## Cs2LiCuMg2Te4 (C222)
r2SCAN+rVV10 results
E_f: -1.08 eV atom⁻¹

## PdPtSi2 (Pmn21)
DFT (r2SCAN) results
E_f: -0.61 eV atom⁻¹

## Rh2In3Sb (Pn-3m)
DFT (r2SCAN) results
E_f: -0.44 eV atom⁻¹

## CuSeO4 (Pnma)
r2SCAN+U+rVV10 results
E_f: -0.79 eV atom⁻¹
measured: CuSeO4 (phase not stated): formation enthalpy -480.33 kJ/mol (single crystal, 298 K, solution calorimetry)